Computed values

Task: estimate the LAK ΔSCF on r2SCAN geometries result for a Zn atom (with a share of the trapped electrons; neighbours O at 1.95, 2.15 and 2.17 Å; nearest metal Zn at 2.40 Å; 1.77 Å from the defect) at an O vacancy holding one H (charge -1; as H on metal; the missing O was bonded to 4 Zn; nearest metals Zn at 1.6 Å, Zn at 1.8 Å, Zn at 1.8 Å, Zn at 2.3 Å and Zn at 3.1 Å) in amorphous In-Ga-Zn-O (In:Ga:Zn = 1:3:6) (remark: not checked against measurements; a learned potential made the glass; metals trap two of the electrons, and in HSE06 such forms are almost never as stable as charge +1; without the cell's charged background, about 0.2 eV higher per unit of positive charge).
Answer: core-level Zn 2p binding-energy shift (relative to its element's mean in the defect-free film) 0.18 eV